Mo impurity at the Σ5 (210)[001] symmetric tilt grain boundary in face-centered cubic Cu, substituting on the most compressed Cu site, one solute atom per 0.86 nm² | r2SCAN (remark: this method missed its lab check) | solute segregation energy, referenced to a substitutional site in bulk Cu (negative values favour segregation) -0.07 eV